Calculated properties

Compound, Space group, System, Method, Remark, Result, lab value
Cu7BeGe, Cm, (001) surface, RPBE, -, "RPBE adsorption energy of Cl -1.21 eV; OH adsorption energy using the revised PBE functional of Hammer, Hansen and Nørskov -1.33 eV; RPBE adsorption energy of Cl relative to that of OH 0.12 eV", -
ilmenite-type SnCaO₃, -, -, "r2SCAN+U, scaled to measurement", -, Mn²⁺ emission energy (r2SCAN+U) 2.22 eV, -
Er4Ir3Pt9, Pm-3m, -, r2SCAN, -, G-modulus 97 GPa; Young's modulus E 251 GPa, -
MoW, #65, (110) surface, r2SCAN, -, γ_surf 3.44 J/m2, -
Al2Te5, C2/c, -, r2SCAN+rVV10, -, total magnetic moment per atom 0.00 Bohr magnetons per atom, -
VMo6Se8, P1, -, r2SCAN, -, ΔEf -0.64 eV per atom, -
GeAs, C2/m, -, r2SCAN, -, theoretical density 4.91 g/cc; E_compound − E_competing phases -13 meV/atom; E_coh 3.44 eV per atom, "density 5.37 g/cm³ (SiAs type, directly measured density)"
cubic double perovskite BiYBa₂O₆, -, -, HSE06, -, theoretical energy band gap 3.86 eV, -
GaPt₃Si₅, #44, -, r2SCAN, -, theoretical energy band gap 0.00 eV, -
Mg6Pd5HfBr36, C2, (11-2) surface, r2SCAN, may be polar, γ_surf 0.16 J/m2, -
BaCa3(O2)4, P2/c, (100) surface, r2SCAN, -, γ_surf 0.38 J/m2, -
Be₆BN₄, #164, -, r2SCAN, -, total magnetic moment per atom 0.00 Bohr magnetons per atom, -